First-principles data

Task: estimate the MACE-MPA-0 (machine-learned potential) result for CrNi₂Ag in P4/mmm (at 10 gigapascals) (remark: without LO-TO splitting).
Answer: highest phonon wavenumber at q = 0 (without LO–TO splitting) 285 cm⁻¹

Task: estimate the HSEsol result for Pt₂Al₃ in I4/mmm (cell parameters taken from Ru₂Al₃) (remark: without LO-TO splitting).
Answer: highest phonon wavenumber at q = 0 (without LO–TO splitting) 404 cm⁻¹

Task: estimate the PET-OMAD-S (machine-learned potential) result for MgHgS₂ in R-3m (remark: without LO-TO splitting).
Answer: highest phonon wavenumber at q = 0 (without LO–TO splitting) 377 cm⁻¹

Q: What does MACE-MPA-0 (machine-learned potential) give for MgNb₂Ti in P4/mmm (cell parameters taken from MgZr₂Ti) (remark: without LO-TO splitting)?
A: The highest phonon wavenumber at q = 0 (without LO–TO splitting) is 211 cm⁻¹.

Task: estimate the GGA-PBEsol result for VTaMoRu in P4mm (remark: without LO-TO splitting).
Answer: highest phonon wavenumber at q = 0 (without LO–TO splitting) 308 cm⁻¹

Q: What does SevenNet-0 (machine-learned potential) give for NiPt₂Cu in Pmmm (remark: without LO-TO splitting)?
A: The highest phonon wavenumber at q = 0 (without LO–TO splitting) is 221 cm⁻¹.

Q: What does HSE give for ScAu4 in I4/m (+2.4% uniaxial strain along [110], other dimensions held) (remark: without LO-TO splitting)?
A: The highest phonon wavenumber at q = 0 (without LO–TO splitting) is 211 cm⁻¹.

Task: estimate the r²SCAN result for In₃BAs₄ in Pmm2 (remark: without LO-TO splitting).
Answer: highest phonon wavenumber at q = 0 (without LO–TO splitting) 564 cm⁻¹

Task: estimate the r²SCAN result for B₇N₅P₂ in I-4m2 (at 10 gigapascals) (remark: without LO-TO splitting).
Answer: highest phonon wavenumber at q = 0 (without LO–TO splitting) 1166 cm⁻¹

Task: estimate the GGA-PBEsol result for V₈SiGe₃ in P422 (remark: without LO-TO splitting).
Answer: highest phonon wavenumber at q = 0 (without LO–TO splitting) 431 cm⁻¹

Q: What does rVV10 give for ZrNb₂Te₆ in P-31m (cell parameters taken from ZrTi₂Te₆) (remark: without LO-TO splitting)?
A: The highest phonon wavenumber at q = 0 (without LO–TO splitting) is 216 cm⁻¹.

Task: estimate the HISS+SOC result for NbRu₃B in Pm-3m (remark: without LO-TO splitting).
Answer: highest phonon wavenumber at q = 0 (without LO–TO splitting) 705 cm⁻¹

Q: What does PET-OMAD-S (machine-learned potential) give for IrCuZnSn in I-4m2 (remark: without LO-TO splitting)?
A: The highest phonon wavenumber at q = 0 (without LO–TO splitting) is 193 cm⁻¹.

Task: estimate the SevenNet-0 (machine-learned potential) result for NbZr₂ in P6/mmm (cell parameters taken from HfZr₂) (remark: without LO-TO splitting).
Answer: highest phonon wavenumber at q = 0 (without LO–TO splitting) 148 cm⁻¹

Task: estimate the r²SCAN result for Mg2Cd5STe6 in R3m (-1.2% biaxial strain in the (0001) plane) (remark: without LO-TO splitting).
Answer: highest phonon wavenumber at q = 0 (without LO–TO splitting) 363 cm⁻¹

Task: estimate the vdW-DF2 result for Cu₂SnBr₆ in R-3 (at 4 gigapascals) (remark: without LO-TO splitting).
Answer: highest phonon wavenumber at q = 0 (without LO–TO splitting) 201 cm⁻¹